Calculated properties

According to LDA, orthorhombic CoFeNiPt (space group No. 47) has an orbital magnetic moment of the most magnetic element of 0.086 μB.

According to r²SCAN, CdSn3S3Se (space group R3m) has a mass density of 5.528 g/cm³, an average nearest-neighbour interatomic distance of 2.864 angstrom, a cell length a of 4.097 angstrom, a c of 39.90 angstrom and a mean distance d_avg of the 6 nearest atoms from the Sn site of 2.928 angstrom.

At the HSE level, tetragonal CoMn₄Ni₄Pt (space group No. 83) ((001) in-plane biaxial strain of +1%) (remark: not the ground state) shows a net magnetization of 2.05 Bohr magnetons per atom.

According to SevenNet-l3i5 (machine-learned potential), rhombohedral BF₂KO₃Zn₂ (space group No. 155) has a cell volume per atom of 17.2 Å³/atom.